Calculated properties

| compound | symmetry | system | theory | remark | result |
|---|---|---|---|---|---|
| fragmentation of cyclo[CH(SiH<sub>2</sub>)CHCHCHCH] into cyclopentadienyl and SiH<sub>2</sub> (all species adsorbed) on the (021) plane of C49-TiSi<sub>2</sub> (Si termination, axes ordered a < c < b) | - | - | RPBE//rev-vdW-DF2 | - | activation barrier from the adsorbed reactant 0.26 eV |
| a-InGaZnO (In:Ga:Zn = 1:2:1) | - | O atom (bonded to 1 In, 1 Ga and 1 Zn; 2.85 Å from the defect) at interstitial H (charge +1; as a hydroxyl; nearest metals Zn at 2.3 Å, Ga at 2.5 Å, In at 2.7 Å, Zn at 2.8 Å and Ga at 3.0 Å) | LAK on r2SCAN geometries | such values missed their lab check; a learned potential made the glass; includes a lasting rearrangement of the glass | quadrupole coupling C_Q of ¹⁷O 5.06 MHz |
| α-AlF3(01-12) with one added AlF3 unit | - | reaction Al* + F* + Hhfac(g) → Al(hfac)* + HF(g) at the added Al atom (originally bonded to 5 F), 1.92 nm² cell | ωB97M-V//r2SCAN+rVV10 | not checked against measurements; a state may be metastable | reaction energy of the ligand's uptake -0.64 eV |
| tetragonal (P42/nmc) ZrO<sub>2</sub> co-doped with Y on 12.5% and Ge on 6.25% of the cation sites, with compensating vacancies on 3.12% of the O sites | - | zero pressure, one Zr<sub>26</sub>Y<sub>4</sub>Ge<sub>2</sub>O<sub>62</sub> SQS | DFT-LDA | not checked against measurements | shortest edge of the pseudocubic cell 5.052 Å; middle edge of the pseudocubic cell 5.076 Å; longest edge of the pseudocubic cell 5.093 Å |
| V_O defect in a stack of a-HfO<sub>2</sub> sandwiched between Ru(0001) electrodes | - | in a-HfO<sub>2</sub>, 3.3 Å from the outermost atomic plane of the electrode at interface 2, coordinated by 3 Hf, 10.5×10¹³ cm⁻² | DFT (PBEsol) | one site in one model; not checked against measurements | formation energy at the electrode's Fermi level (against O2 molecules) 4.25 eV; scavenging energy to move this site's O into the electrode (negative if favourable) (between the electrode's inner atoms) 5.04 eV; energy to move this site's O to the nearer interface (negative if favourable) 1.05 eV |
| F/a-SiO<sub>2</sub> at 4.1 F atoms nm⁻² | - | Cl atom (in BCl2; bonded to B; one of 2 alike) of reacted BCl3 (split into BCl2 (on O) and Cl (on Si)), adsorbate coverage of 0.69 per nm² | HSE06 ΔSCF on r2SCAN+rVV10 geometries | its lab check passed, but had no case like this; one small patch, and a learned potential made the glass; the surface is metastable, as it has a lower form; other products may be lower | core-level Cl 2p3/2 binding energy (from the vacuum level of the adsorbate-free surface, calibrated to one measured line) 206.33 eV |
| AlMe2(OiPr) adsorbed on fluorinated α-Al2O3(0001), with 15.3 bridging F per nm² | - | not dissociated, surface concentration 0.73E14 cm-2 | r2SCAN+rVV10 | - | deformation energy of the surface 0.02 eV; deformation energy of the adsorbate 0.04 eV; interaction energy of the deformed adsorbate and surface -0.59 eV; nonlocal dispersion term of the adsorption energy -0.40 eV |
| conversion of adsorbed CH<sub>3</sub>C(O)CHC(O)CHO and adsorbed oxygen into adsorbed CH<sub>3</sub>C(O)CHC(O)CO and adsorbed OH on Cu(111) | - | - | optB88-vdW//rev-vdW-DF2 | the same calculation in rev-vdW-DF2 missed its lab check; the barrier may be too low, as DFT didn't follow the whole path | activation barrier from the separately adsorbed reactants 0.91 eV |
| amorphous SiO<sub>2</sub> with one OH group per six Si atoms (Si<sub>36</sub>O<sub>75</sub>H<sub>6</sub> model) | - | reaction Si-O + H2 → Si-H + H-O of one molecule with one Si-O bond, a single typical 1.61 Å bond between the attacked Si (bound to 4 O) and the leaving O (bound to 2 Si, bond angle 134°) | PBE0-D3(BJ) on r2SCAN+rVV10 geometries | not checked against measurements; the glass is a bond-switching model | energy of the molecule beside the bond before it reacts (relative to the free gas and the empty glass) -0.12 eV |
| calcium diantimonide | P2<sub>1</sub>/m | at the r2SCAN equilibrium geometry, lattice constants ordered b < a < c | HSE06 + Boltzmann transport with a constant relaxation time | the same calculation in r2SCAN missed its lab check on Hall coefficients for a constant mean free path; without dispersion, so weakly bound layers or chains may lie too far apart; a component's sign depends on the scattering that is assumed; so anisotropic that a polycrystal's value can lie far from the mean | ordinary weak-field Hall coefficient at 295 K (negative if electron-like) (averaged over directions) 34.2 ×10⁻¹⁰ m³/C |
| InGaZnO<sub>4</sub> in a low-density amorphous state at 5.53 g/cm³ | - | Ga atom (bonded to 4 O; 3.33 Å from the defect) at an O vacancy holding one H (charge -1; as H on metal; the missing O was bonded to 1 Ga and 2 Zn; nearest metals Ga at 1.6 Å, Zn at 2.4 Å, Zn at 2.8 Å, Zn at 3.3 Å and Ga at 3.3 Å) | LAK on r2SCAN geometries | such values missed their lab check; a learned potential made the glass; metals trap two of the electrons, and in HSE06 such forms are almost never as stable as charge +1 | quadrupole coupling C_Q of ⁷¹Ga -12.8 MHz |
| the gas-phase dissociative electron attachment e⁻ + RhCl(NH2) → Rh(NH2)⁻ + Cl | - | - | CCSD(T)//ωB97X-D3(BJ) | not checked against measurements; a ground state's spin is unsure | thermochemical threshold energy at 0 K 2.57 eV |
| Mg-Si co-doped wurtzite GaN with 8.33% Mg and 8.33% Si on the cation sites | - | (0001) growth plane, -2% biaxial strain, disorder represented by a single quasi-random Ga<sub>40</sub>Mg<sub>4</sub>Si<sub>4</sub>N<sub>48</sub> supercell | r2SCAN meta-GGA | the same calculation in r2SCAN+rVV10 missed its lab check | optical permittivity perpendicular to c 5.07; optical permittivity along c 5.38 |
| bare (100) face of TiN | - | surface Ti atom (bonded to 5 N, and to F of the adsorbate; 0.1 Å above the adsorbate-free surface's top heavy atom) beside reacted hexafluoroacetylacetone (enol) (split into C5H2F5O2 (on Ti) and F (on Ti)), adsorbate coverage of 0.86 per nm² | r2SCAN ΔSCF on r2SCAN+rVV10 geometries | its lab check passed, but had no case like this; other products may be lower | core-level Ti 2p3/2 binding-energy shift (relative to the substrate's own line) 0.89 eV; initial-state part of the Ti 2p3/2 shift (relative to the substrate's own line) 0.85 eV; final-state (screening) part of the Ti 2p3/2 shift (relative to the substrate's own line) 0.04 eV |
| Pd<sub>2</sub>Al | Pnma | - | RPBE//rev-vdW-DF2 | not checked against measurements; counts from a falsely ferromagnetic state of an element | harmonic free energy of formation at 200 °C -0.802 eV/atom; harmonic free energy of formation at 300 °C -0.802 eV/atom; harmonic free energy of formation at 400 °C -0.801 eV/atom |
| a-InGaZnO (In:Ga:Zn = 4:2:3) | - | O atom (bonded to 4 In at 2.12 to 2.37 Å), pristine, quenched model 1 | HSE06 on r2SCAN geometries | such values missed their lab check; a learned potential made the glass | quadrupole coupling C_Q of ¹⁷O -2.01 MHz |
| beta-gallium oxide | C2/m | C incorporated on the O sublattice complexed with F incorporated on the O sublattice (C<sub>O</sub>–F<sub>O</sub>), charge 0, spin 1/2, on the O site with 3 Ga at a mean 1.91 Å and the O site with 3 Ga at a mean 1.87 Å, about C1 symmetry, nucleus: Ga with 3 O at 1.87 to 1.91 Å and 1 C at 1.89 Å, 1.89 Å from the atom with the most spin | DD-PBE0 on HSE06 geometries | this charge is never the stable one; the isotropic part lacks core polarization | isotropic ⁶⁹Ga hyperfine coupling a -181 MHz; axial ⁶⁹Ga hyperfine coupling b (A∥ = a + 2b) 6.44 MHz |
| the gas-phase dissociation AcOEt⁺ → OEt + CH3CO⁺ | - | parent molecule: ethyl acetate | ωB97M-V//ωB97X-D3(BJ) | not checked against measurements; a structure keeps a stray imaginary mode | dissociation energy at 0 K 1.19 eV |
| Ge(001)-(2×1) with no spectator adsorbates around the reaction site | - | reaction BH* → B* + H* (decomposition of an adsorbed fragment; the group's H moves to a surface Ge atom that is two bonds from its site) bridging the two atoms of one dimer (Ge and Ge), slab model with a 2.56 nm² lateral cell | r2SCAN+rVV10 | - | H-Ge distance at the transition state (a bond that the reaction forms) 1.69 Å; B-H distance at the transition state (a bond that the reaction breaks) 1.86 Å; lower bound on the transition state's imaginary frequency 884 cm-1 |
| TiO<sub>2</sub> in the amorphous state | - | one He atom | PBE0-D3(BJ) on r2SCAN+rVV10 geometries | not checked against measurements; a learned potential made the glass | solution energy at the lowest site (from the free gas, negative if bound, median over 5 cells) 0.12 eV |
| amorphous In-Zn oxide (In:Zn = 1:2) | - | In atom (bonded to 6 O; 3.81 Å from the defect) at an O vacancy holding one H (charge +1; as H on metal; the missing O was bonded to 4 In; nearest metals In at 1.9 Å, In at 2.2 Å, In at 2.5 Å, Zn at 2.9 Å and In at 2.9 Å) | HSE06 on r2SCAN geometries | such values missed their lab check, which had only other elements; a learned potential made the glass | quadrupole coupling C_Q of ¹¹⁵In 333 MHz |
| BH<sub>3</sub>* + Cl* → BH<sub>2</sub>* + HCl* over Mo(110) at an Cl precoverage of 5.3 per nm² | - | slab area 1.12 × 10⁻¹⁴ cm² per cell | harmonic transition-state theory on optB88-vdW//rev-vdW-DF2 | the same calculation in rev-vdW-DF2 missed its lab check on clean surfaces' barriers; the layer rearranges into a higher form than its reference, and a lower one may exist; an adsorbed state may be short-lived | log10 of the backward rate constant in s⁻¹ (300 °C, per site at unit coverages) 9.1 |
| free-standing puckered SnSe ML with Bi at one Se site | - | - | r2SCAN+rVV10 | not checked against measurements | formation energy when neutral (from solid Bi and solid Se) 1.96 eV |
| a-InGaZnO (In:Ga:Zn = 1:4:1) | - | O atom (bonded to 3 Ga; 3.27 Å from the defect) at an O vacancy (charge 0; the missing O was bonded to 3 Ga; nearest metals Ga at 1.6 Å, Ga at 1.7 Å, Ga at 2.4 Å, Ga at 2.8 Å and Ga at 3.2 Å) | r2SCAN meta-GGA | not checked against measurements; a learned potential made the glass; with the core hole its sign may differ | initial-state O 1s binding-energy shift (relative to its element's mean in the defect-free film) 0.07 eV; initial-state O 1s binding-energy shift (relative to the same atom without the defect) -0.08 eV |
| gas-phase dissociative ionization e⁻ + Si(CH2Ph)Cl3 → Si(CH2Ph)Cl2 + Cl⁺ + 2 e⁻ | - | - | r2SCAN-D4//ωB97X-D3(BJ) | not checked against measurements | thermochemical threshold energy at 0 K 17.68 eV |
| an isolated pair of neutral Cu and Pb atoms | - | lowest electronic state found | scalar-relativistic r2SCAN | - | highest occupied orbital energy (0.8 Å apart) -5.76 eV; highest occupied orbital energy (0.9 Å apart) -6.02 eV; highest occupied orbital energy (1 Å apart) -5.28 eV; highest occupied orbital energy (1.1 Å apart) -4.80 eV; highest occupied orbital energy (1.2 Å apart) -5.11 eV; highest occupied orbital energy (1.3 Å apart) -5.35 eV |
| interstitial H in amorphous In-Ga-Zn oxide (In:Ga:Zn = 5:1:3) | - | 168-atom sample no. 4, Fermi level at the conduction band minimum, against ½H2 | HSE06 hybrid DFT | a learned potential made the glass; not checked against measurements; includes a lasting rearrangement of the glass | formation energy at the most stable site (charge -1, as a hydroxyl beside two trapped electrons) 0.40 eV |
| ZnF<sub>2</sub>(110) facet | - | ligand transfer F* + SiCl4 → Cl* + SiFCl3, which hands Cl to a top Zn atom (originally bonded to 5 F), periodic surface cell, 1.65 nm² in area | r2SCAN+rVV10 | - | zero-point correction to the activation barrier (from the adsorbed state) -0.02 eV; zero-point correction to the transition-state energy (relative to the separated reactants) 0.00 eV; zero-point correction to the adsorption energy before reaction 0.02 eV; zero-point correction to the reaction energy (from the separated reactants to the separated products) 0.01 eV |
| palladium silicide | P-62m | interstitial N atom (N<sub>i</sub>), NH<sub>3</sub> and H<sub>2</sub> partial pressures of 1 bar each, compound formation neglected | r2SCAN+rVV10 on rescaled r2SCAN geometries | not checked against measurements | log10 of the solubility in N atoms per host atom (100 °C) -32.9; log10 of the solubility in N atoms per host atom (400 °C) -17.7; log10 of the solubility in N atoms per host atom (800 °C) -10.4 |
| decomposition of adsorbed Co(cyclo[CCHCHCHCH])(CO)<sub>2</sub> to adsorbed Co(CO)<sub>2</sub> and adsorbed cyclo[CCHCHCHCH] on the Al/Co termination of CoAl(110) | - | - | r2SCAN+rVV10//rev-vdW-DF2 | the same calculation in rev-vdW-DF2 missed its lab check; the energy of spin polarization is rev-vdW-DF2's; no saddle, and the path may rise further; the slab's lower magnetic state isn't used | energy of the proposed path's top above the adsorbed reactant 1.59 eV |
| cleavage of the Ge–O bond by H<sub>3</sub>PO<sub>4</sub> in water for the Ge(OH)<sub>3</sub>-OGe(OH)<sub>3</sub> cluster model of GeO<sub>2</sub> | - | associative attack at 1 molar etchant, with 3 more water molecules included explicitly | ωB97M-V/SMD//B3LYP-D4 | this method missed its lab check | gas-phase electronic part of the Gibbs energy barrier at 25 °C -162.9 kJ/mol; continuum solvation part of the Gibbs energy barrier at 25 °C 123.8 kJ/mol; zero-point part of the Gibbs energy barrier at 25 °C 7.8 kJ/mol; thermal enthalpy part of the Gibbs energy barrier at 25 °C -9.3 kJ/mol; entropic (-TΔS) part of the Gibbs energy barrier at 25 °C 79.7 kJ/mol |
| reaction Co(CO)<sub>2</sub>(NO)(NH<sub>3</sub>)(g) → Co(CO)(NO)(NH<sub>3</sub>)(g) + CO(g) | - | - | ωB97M-V//ωB97X-D3(BJ) | not checked against measurements; spin-contaminated | bond dissociation energy at 0 K 1.01 eV |